We ran DFT (PBEsol) on the rhombohedral indium gallium aluminum phosphide In₂Ga₂AlP₅(112̄0) surface (R3m, No. 160) (6.0 Å thick) and found that its surface energy is 0.81 J/m2.
We ran DFT (LDA) on the C49 titanium disilicide(001) surface (Cmcm, No. 63) (5.4 Å thick) (remark: doubtful: it includes the strain energy of another functional's geometry) and found that its surface energy is 2.09 J/m2.